Simulation summary

With VASP (PBEsol with hybrid band edges), we obtain for annealed Ga-doped Ge (Ga content 10^20.15 cm⁻³, growth temperature 520 °C, hydrogen pressure during growth 10^−1 bar, annealing temperature 300 °C) (remark: in holes, at the solubility limit) a log10 of the doping limit in cm⁻³ of 20.29.

Calculations on SrBeO₂ (100) [I4̄2d] with DFT-r2SCAN yield a surface energy of 0.32 J m⁻².

With DFT-HSE06, we obtain for Rb2H2TeO5 [P-1] a calculated energy gap of 4.48 eV.

Calculations on Mg₂ZnO₃ [P3̄m1] with DFT-r2SCAN yield a theoretical density of 4.75 g/cm³, a decomposition energy (negative if stable) of 34 meV per atom and a cohesive energy of the solid of 4.73 eV per atom.